DFT results

According to PBE0-D3(BJ)/SMD//B3LYP-D4, the breaking of the Ga-O bond by H<sub>3</sub>PO<sub>4</sub>(aq) in gallium silicate modeled as the cluster Ga(OH)<sub>2</sub>(H<sub>2</sub>O)-OSi(OH)<sub>3</sub> (plus 3 explicit H2O, etchant conc. 1 M, route beginning with attachment of the incoming group to the metal) (remark: this method missed its lab check; includes the metal's uptake of water; the metal may hold too few waters; forms with a further bridge, which can be much lower, were left out) has a complexation free energy at 25 °C (reactant complex minus separated reactants) of -25.4 kJ/mol, a Gibbs free energy at 25 °C of intermediate Int1 (after the metal binds a new ligand other than water, before bond cleavage) referenced to the infinitely separated reactants of -3.0 kJ/mol, a G(TS2) − G(separated reactants) for H transfer at 25 °C of -4.5 kJ/mol, a free energy of intermediate 2, with the bond unbroken and a new non-aqua ligand on the metal centre, relative to the isolated reactants at 25 °C of -33.9 kJ/mol, an IM3 free energy (ΔG) measured from the separate reactants at 25 °C with a new group other than water attached to the metal before bond cleavage of -21.3 kJ/mol and a free energy of the Ga–O bond-breaking transition state TS4 relative to the isolated reactants at 25 °C of -15.9 kJ/mol.

According to rev-vdW-DF2, the reaction Al(acac)I2* → Al(acac)I* + I* on Al-terminated NiAl(100) (acac: acetylacetonate) (remark: this method puts whole depositions too far uphill) has a ΔE of reaction with adsorbates at infinite separation of -0.44 eV.

According to HSEsol, the Be<sub>Al</sub>-Be<sub>Al</sub> associate in AlAs (ground-state configuration in each charge state) (remark: not checked against measurements) has a defect relaxation volume in charge state -1 at E<sub>F</sub> = E<sub>VBM</sub> of -21.2 Å³, a defect relaxation volume in charge state -1 at E<sub>F</sub> = E<sub>CBM</sub> of -18.0 Å³, a lowest (most negative or least positive) strain derivative of the formation energy among defect orientations, (001) biaxial tension, charge state -1, Fermi level at the valence band maximum of 97 meV/%, a maximum dE_f/dε over defect orientations for biaxial tensile strain in the (001) plane, q = -1, E<sub>F</sub> at the VBM of 122 meV/%, a rate of change of the formation energy with uniaxial-stress tensile strain along [110], q = -1, Fermi energy at the valence band edge, lowest value over orientations of 32 meV/% and a strain coefficient of the formation energy (tension positive) for uniaxial loading along [110] with free lateral relaxation, most positive over orientations, charge -1, Fermi level at E<sub>V</sub> of 85 meV/%.

According to r2SCAN+rVV10, a single boron atom on the (100) face of iron (remark: this method missed its lab check on barriers) has an adatom migration barrier for hopping in the most favorable direction of 1.484 eV.

At the RPBE level, a single Sb adatom at an A step (with a square microfacet) of Pt(111) shows a ΔE(terrace → step foot) of -0.615 eV.

According to ωB97M-V/C-PCM//B3LYP-D4, the aqueous oxidation of the Si-H bond of SiH<sub>2</sub>(NH<sub>2</sub>)-H (a cluster model of hydrogen-rich nitride or polysilazane) by HO<sub>2</sub>⁻ (microsolvated by 3 additional H2O, c(etchant) = 1 mol/L, oxidation in multiple steps) (remark: this method missed its lab check; no saddle was found, so a constrained structure stands in for it) has a G<sub>rel</sub> of the 1st TS (forming Si–O bond, 25 °C, zero at separated reactants) of 32.4 kJ/mol.

At the r2SCAN meta-GGA level, atomic Co incorporated interstitially in silicon-rich a-SiN:H ([H] = 13 at.%) (defect charge -1, E<sub>F</sub> at mid-gap, mean over cells (lowest-energy site in each)) (remark: not checked against measurements; the glass is a bond-switching model) shows a formation energy in the Co-rich limit (bulk Co reference) of 0.88 eV and a solution energy relative to a free Co atom of -3.74 eV.

At the r2SCAN with HSE06 band edges level, the point defect Ca<sub>Al</sub> in cubic ordered Ga<sub>0.875</sub>Al<sub>0.125</sub>As [F-43m] (chemically ordered alloy, growth conditions giving the lowest formation energy, Δμ(Ca) = -2.56 eV, Δμ(Al) = -1.21 eV with respect to elemental Ca and Al) (remark: not checked against measurements) shows a formation energy in the +1 charge state with the Fermi level at the valence band maximum of 2.69 eV, a formation energy in the 0 charge state with the Fermi level at the valence band maximum of 2.66 eV, a formation energy in the -1 charge state with the Fermi level at the valence band maximum of 2.83 eV and a defect formation energy with E<sub>F</sub> halfway between the VBM and CBM of 2.09 eV.

According to r2SCAN meta-GGA, an O atom (bonded to 2 In and 1 Ga; 2.98 Å from the defect) at interstitial H (charge -1; as H on metal; nearest metals Ga at 1.5 Å, In at 2.5 Å, Ga at 2.6 Å, Ga at 3.1 Å and In at 3.4 Å) in a-In-Ga-O (cation ratio In:Ga = 2:1) (remark: such values missed their lab check; a learned potential made the glass; usually not the lowest form at this charge; includes a lasting rearrangement of the glass) has a C_Q(¹⁷O) of 5.09 MHz and an asymmetry parameter of the nuclear quadrupole interaction of 0.07.

According to r2SCAN+rVV10, a restructured bare (001) surface of monoclinic ZrO<sub>2</sub> following uptake of 11.2 HCl per nm² (1.07 nm² surface cell) (remark: a rebuilt layer, which a real surface needn't reach) has a HOMO level of the slab's upper half relative to vacuum of -8.28 eV and a conduction band edge of the slab's upper half on the absolute (vacuum) scale of -4.67 eV.

According to RPBE on rescaled r2SCAN geometries, interstitial oxygen diffusion in hexagonal Ti<sub>2</sub>AlN [P6<sub>3</sub>/mmc] (remark: not checked against measurements) has a migration energy for three-dimensional diffusion excluding zero-point energy of 5.05 eV and a ZPE-corrected 3D migration barrier (ZPE from r2SCAN) of 5.05 eV.

At the DD-PBE0 level, substitutional Zr replacing Hf at the monoclinic HfO<sub>2</sub> (011) twin boundary (charge state 0, single solute atom in a 1.13 nm² boundary cell) (remark: not checked against measurements) shows a ΔE<sub>seg</sub> for the lowest-energy segregation site, bulk HfO<sub>2</sub> substitutional reference (negative = attractive) of -0.06 eV.

At the optB86b-vdW level, a bilayer of BiTeI (I-Bi-Te from the bottom) on BiTeI (Te-Bi-I from the bottom) in AbC BcA stacking (stacking order: bottom → top, anions: uppercase) (remark: not checked against measurements) shows a valence band edge E<sub>v</sub> relative to the vacuum above the top surface of -5.638 eV and an energy of the conduction band bottom with the top-side vacuum level set to zero of -4.203 eV.

At the RPBE//rev-vdW-DF2 level, the reaction TiBr4* + H* → TiBr3* + HBr* on Al-terminated Al3Ti(110) precovered with 17.1 H per nm² (1.4 nm² cell) (remark: the barrier may be too high, as the path starts above the reactants' lowest state; the layer rearranges into a higher form than its reference, and a lower one may exist; the search may have missed a lower arrangement of the layer) shows a ΔE‡ from the separately adsorbed reactants of 2.73 eV.

At the r2SCAN meta-GGA level, an H atom (neighbours Ga at 1.64 Å (which has 4 O), In at 2.21 Å (4 O); nearest O at 2.40 and 2.51 Å) at interstitial H (charge -1; as H on metal; nearest metals Ga at 1.6 Å, In at 2.2 Å, Zn at 2.6 Å, Zn at 2.7 Å and Ga at 3.6 Å) in amorphous In-Ga-Zn-O (In:Ga:Zn = 1:1:2) (remark: such values missed their lab check, which had only other elements; a learned potential made the glass; usually not the lowest form at this charge; includes a lasting rearrangement of the glass) shows a ²H QCC (C_Q) of 0.051 MHz and an asymmetry parameter of the nuclear quadrupole interaction of 0.40.

According to r2SCAN+rVV10//rev-vdW-DF2, the elementary step WOF<sub>4</sub>* → WOF<sub>3</sub>* + F* on tetragonal WSi<sub>2</sub>(112) (Si termination) with N(CH<sub>3</sub>)<sub>2</sub> pre-adsorbed at 3.2 per nm² (surface cell area 1.24 nm²) (remark: the same calculation in rev-vdW-DF2 missed its lab check on clean surfaces' barriers; any barrier to entering the layer is left out; DFT didn't follow the whole path) has an apparent activation barrier, referenced to the gas-phase reactant of -0.36 eV.